Calculated properties

compound; case; method; remark; result
single N-for-O substitution in an amorphous oxide with cation composition In:Ga:Zn = 4:1:1; at an O site originally bonded to In at 2.14 Å, In at 2.18 Å, In at 2.24 Å, In at 2.40 Å; DFT (r2SCAN); "a learned potential made the glass; not checked against measurements, and a related check on crystals missed; a single hole may be bound too weakly; one site in one model"; effective correlation energy U_eff 0.37 eV
Ga vacancy near the interface of Al2O3 on GaN(0001); 1.6 Å into the GaN from interface 2, the N face, (000-1), of GaN against Al2O3, at a site bonded to 4 N; HISS; "one site in one model; the same calculation in HSE06 missed its lab check"; effective correlation energy U for defect charge q = -1 0.67 eV
N dopant at the O site of amorphous Ga-Zn-O with cation ratio Ga:Zn = 1:1; at an O site originally bonded to Ga at 1.84 Å, Ga at 1.86 Å, Zn at 1.94 Å; HISS; "a learned potential made the glass; not checked against measurements, and a related check on crystals missed; a single hole may be bound too weakly; one site in one model"; effective correlation energy U_eff 0.99 eV
O-O dimer formed by self-trapped holes (peroxide, defect charge +2) in a-InGaZnO4 prepared at a cooling rate of 270 K/ps; on atoms within a few Å of an O site at the top of the valence band, originally bonded to Ga at 1.82 Å, Zn at 1.86 Å, In at 2.24 Å; HSE06 (relaxed in HSE06); "a learned potential made the glass; not checked against measurements, and a related check on crystals missed; one site in one model"; effective correlation energy U_eff -0.77 eV
single N-for-O substitution in an amorphous oxide with cation composition In:Ga:Zn = 2:3:1; at an O site originally bonded to Ga at 1.83 Å, Ga at 1.87 Å, In at 2.16 Å; HSE06 (relaxed in HSE06); "a learned potential made the glass; not checked against measurements, and a related check on crystals missed; one site in one model"; effective correlation energy U_eff -0.21 eV
hole-induced peroxide defect (self-trapped holes, net charge +2) in amorphous In-Ga-Zn oxide of atomic ratio In:Ga:Zn = 1:2:1; on atoms within a few Å of an O site at the top of the valence band, originally bonded to Ga at 1.88 Å, Zn at 1.95 Å, Zn at 2.00 Å, Zn at 2.08 Å; DFT (r2SCAN); "a learned potential made the glass; not checked against measurements, and a related check on crystals missed; a single hole may be bound too weakly; one site in one model; includes a lasting rearrangement of the glass; a lower form of another sort isn't counted; the holes would rather be in the valence band"; effective correlation energy U_eff -0.48 eV
self-trapped holes (peroxide, charge state +2) in amorphous In-Ga-O (In:Ga = 1:1); on atoms within a few Å of an O site at the top of the valence band, originally bonded to Ga at 1.85 Å, In at 2.06 Å, In at 2.16 Å; DFT (r2SCAN); "a learned potential made the glass; not checked against measurements, and a related check on crystals missed; a single hole may be bound too weakly; one site in one model"; effective correlation energy U_eff -0.31 eV
interstitial H near the interface of Al2O3 on 4H-SiC(0001); 4.9 Å into the amorphous Al2O3 from interface 1, the Si face, (0001), of 4H-SiC against Al2O3, bonded to 1 O at charge +1, bonded to 2 Al at charge -1; HISS; "one site in one model; its depth differs with its charge; the same calculation in HSE06 missed its lab check"; effective correlation energy U for defect charge q = 0 -3.68 eV